First-principles data

Formula, Case, Functional, Remark, VBM depth below vacuum [eV]
WMoO6, sheet, PW91, doubtful, 8.00
diantimony triselenide, sheet, RPBE, -, 5.03
Sn2STe, sheet, PBEsol, -, 4.20
CdZnBr4, "sheet, in the CdZnCl4 lattice", HSE06, -, 7.48